First-principles data

[ωB97M-V/SMD//B3LYP-D4] the fourth transition state in the aqueous oxidation of the Cd-Se bond of Cd(OH)(H2O)2-SeH (a cluster model of CdSe) by Br2, 3 further explicit waters, etchant at 1 mol/L, multistep oxidation; at this point: Cd-Br forms: Wiberg bond index (WBI) for the Cd-Se bond to the departing group = 0.20, IAO charge on the central Cd atom = 1.52 e, net atomic charge of the leaving Se from IAO population analysis = 0.13 e, Wiberg bond index of the forming Cd–Br bond = 0.04